First-principles data

hybrid DFT (HSE06) gives Bi4Cu4W7TeO32 (space group P1) a calculated band gap E<sub>g</sub> of 2.4 eV.

DFT (r2SCAN) predicts that Ta<sub>3</sub>Sc<sub>2</sub>Ge<sub>4</sub> (100) (space group Pnma) has a work function φ of 3.5 eV.

DFT (r2SCAN) gives NiPt2Zn (space group Cmmm) a shear elastic modulus of 84 GPa and an E of 222 GPa.

r2SCAN+rVV10 predicts that In<sub>3</sub>PS<sub>3</sub> (110) (space group Pmn2<sub>1</sub>) has a surface energy σ of 0.6 J m⁻².

DFT (r2SCAN) predicts that PrIr2Zn4 (space group P42/mnm) has a heat of formation of -0.4 eV atom⁻¹.

r2SCAN+U+rVV10 predicts that Ni<sub>2</sub>MgO<sub>4</sub> (space group I4<sub>1</sub>/amd) has a net magnetization of 0.3 μ_B/atom.

hybrid DFT (HSE06) predicts that Na<sub>2</sub>S<sub>2</sub>O<sub>7</sub> (space group P-1) has a calculated E<sub>g</sub> (direct) of 7.50 eV.

the study of a defect (r2SCAN, against HSE06's band edges) gives a cobalt interstitial defect in monoclinic perovskite ScBiO<sub>3</sub> a defect formation energy at mid-gap under the most favorable growth conditions of 1.41 eV and an interstitial formation energy at mid-gap (elemental reference) of 1.08 eV.